Simulation summary

Compound; Symmetry; System; Theory; Remark; Result
molybdenum monophosphide (MoP); P-6m2, hexagonal; C interstitial (C_i), energetically preferred site, C with 3 Mo and 6 P neighbors; r2SCAN meta-GGA; -; "C Bader charge -0.88 e; QTAIM atomic basin volume of C 8.4 Å^3"
Ti-doped Σ9 (221)[1-10] symmetric tilt grain boundary in bcc Mo; -; substitutional at Mo site, 3.36 solute atoms/nm²; r²SCAN + Landauer transport; "this method missed its lab check on pure metals' clean boundaries; may not be converged"; "solute-induced increase in specific grain boundary resistance -0.077 fΩ m²; specific resistance 0.816 fΩ m²; mean electron reflection probability 49.5 %; G/A (Landauer) 0.6059 ×10¹⁵ S/m²"
YAG (yttrium aluminium garnet); -; Ag on the Al site (Ag_Al), site 16a, first coordination shell 6 × O, average site–O distance 1.92 Å; DD-RSH-CAM; -; "maximum stable charge state 2 e; lowest stable charge state -2 e"
HfO2/Si(001); -; "O atom (bonded to 3 Hf at 2.01 to 2.25 Å; 0.4 Å from the defect's centre; 5.1 Å into the amorphous HfO2 from the interface) at an O vacancy (charge +2; 5.3 Å into the amorphous HfO2 from the interface) in a stack"; HSE06 hybrid DFT; "one small model of the interface; includes a wider rearrangement of the stack; atoms move off their sites; the defect has rebonded away from its first site"; IAO atomic charge of oxygen in the electronic ground state -0.75 e